hydroxylated (101) surface of α-cristobalite SiO<sub>2</sub>, 4.9 OH nm⁻², all single silanols, reaction Ni(CO)4 → Ni(CO)3* + CO (neutral ligand's displacement), 1.63 nm² supercell; r2SCAN+rVV10 (remark: not checked against measurements); E<sub>a</sub> from the adsorbed state: 1.30 eV; transition-state energy relative to the separated reactants: 0.80 eV; energy barrier of the reverse surface reaction, from adsorbed products: 0.14 eV; overall activation energy, largest rise from any state to a later one, with desorption included: 1.36 eV